DFT results

compound; system; theory; remark; result
non-crystalline Ga2O3; O atom (bonded to 3 Ga at 1.83 to 2.08 Å), pristine, quenched model 8; LAK on r2SCAN geometries; "such values missed their lab check; a learned potential made the glass; the sign means little, as η is near 1"; oxygen-17 quadrupolar coupling C_Q -4.96 MHz
a-In-Zn-O (cation ratio In:Zn = 5:1); "O atom (bonded to 4 In; 2.96 Å from the defect) at an O vacancy holding one H (charge -1; as H on metal; the missing O was bonded to 3 In; nearest metals In at 1.8 Å, In at 2.1 Å, In at 2.4 Å, In at 3.4 Å and In at 3.6 Å)"; r2SCAN; "such values missed their lab check; a learned potential made the glass; it may ionize in a larger cell; metals trap two of the electrons, and in HSE06 such forms are almost never as stable as charge +1"; "oxygen-17 quadrupolar coupling C_Q 3.11 MHz; asymmetry parameter η of the electric field gradient tensor 0.71"
amorphous In-Zn oxide (In:Zn = 1:3); O atom (bonded to 4 Zn at 1.88 to 1.99 Å) (the higher in coupling of 2 such), defect-free, quenched sample 6; LAK on r2SCAN geometries; "such values missed their lab check; a learned potential made the glass; the sign means little, as η is near 1"; oxygen-17 quadrupolar coupling C_Q 1.82 MHz
a-In-Ga-O (cation ratio In:Ga = 1:2); "O atom (bonded to 2 In and 1 Ga; 3.24 Å from the defect) at interstitial H (charge -1; as H on metal; nearest metals In at 1.8 Å, In at 2.0 Å, Ga at 2.7 Å, Ga at 2.9 Å and Ga at 3.0 Å)"; r2SCAN; "such values missed their lab check; a learned potential made the glass; usually not the lowest form at this charge; the sign means little, as η is near 1"; "oxygen-17 quadrupolar coupling C_Q -4.25 MHz; asymmetry parameter η of the electric field gradient tensor 1"